DFT results

Q: What does DFT (PBEsol) give for Au2NiGa [P4/mmm] (on the lattice of Ir2NiGa) (remark: without LO-TO splitting)?
A: The highest zone-center phonon is 266 cm⁻¹.

Q: What does DFT (PBEsol) give for Mg3PtAl3Ge2 [P-62m] (remark: without LO-TO splitting)?
A: The highest zone-center phonon is 342 cm⁻¹.

Q: What does HISS give for TaNi [P4/mmm] (remark: without LO-TO splitting)?
A: The highest zone-center phonon is 224 cm⁻¹.

Q: What does PET-OMat-S (machine-learned potential) give for CoNiAgCu [Pmm2] (remark: without LO-TO splitting)?
A: The highest zone-center phonon is 254 cm⁻¹.